Computed values

Task: estimate the rigid-ion Morse (force field) result for a (001) slab of zinc metatitanate (ZnTiO$_{3}$) in P-1, no. 2 (thickness t = 10.0 Å).
Answer: specific surface energy 0.9 J m⁻²

Task: estimate the GGA-PBEsol result for Ni$_{5}$GeAs$_{2}$ in Immm, no. 71.
Answer: volume 12 Å³ per atom

Q: What does DFT-LDA give for IrPTe(001) in P2$_{1}$3, no. 198 (thickness t = 15.1 Å)?
A: The computed minimum direct band gap is 0.392 eV.

Task: estimate the BEEF-vdW result for Nb$_{3}$V$_{5}$Pd in Imm2, no. 44.
Answer: density of states within about 0.4 eV of the Fermi energy 1.173 states/eV per atom and enthalpy of mixing ΔH$_{mix}$ from the I4/mmm end members Nb$_{8}$Pd and V$_{8}$Pd 47.97 meV atom⁻¹

Task: estimate the r²SCAN result for Ba3SrS2H4 in Cm.
Answer: ρ 3.820 g/cm3, average nearest-neighbor distance ⟨d$_{NN}$⟩ 2.734 angstrom, unit-cell parameter a 16.38 angstrom, b 4.435 angstrom, c lattice constant 7.686 angstrom and β (conventional cell) 117.9 degrees

Q: What does DFT-LDA give for MgPb$_{4}$Se$_{5}$(100) in C2/m, no. 12 (thickness t = 6.1 Å)?
A: The E$_{vac}$ − E$_{CBM}$ is 3.8 eV.

Q: What does GGA-PBEsol give for indium(III) antimonide-IV(110) in Cmcm, no. 63 (thickness t = 4.3 Å) (remark: doubtful: the cells may differ in a second way, such as a distortion that only some of them made, so their differences needn't come from the stated change)?
A: The density of states within about 0.2 eV of the Fermi energy is 0.544 states/eV per atom.

Q: What does DFT-LDA give for ordered Sn$_{0.5}$Ge$_{0.5}$S$_{2}$ in I-4, no. 82 (remark: doubtful: it relaxed to a cell whose proportions differ from the given one's by over 8%)?
A: The formation energy from the elements is -0.4 eV atom⁻¹.

Q: What does HSE03 give for damiaoite (PtIn$_{2}$)?
A: The density of states within about 0.4 eV of the Fermi energy is 0.378 states/eV per atom.

Q: What does r2SCAN+rVV10 give for LaNi$_{4}$In$_{6}$(100) in I-42m, no. 121 (thickness t = 10.0 Å)?
A: The electron work function is 4.3 eV.

Task: estimate the GGA-PBEsol result for YAg$_{8}$Al$_{4}$ in C2/m, no. 12.
Answer: unit-cell parameter a 10.58 angstrom, b 9.160 angstrom and c lattice constant 5.305 angstrom

Task: estimate the HSE03 result for SrHOI in C2/m, no. 12.
Answer: computed width of the largest electronic gap close to E$_{F}$ 4.861 eV and computed E$_{LUMO}$ − E$_{HOMO}$ 4.861 eV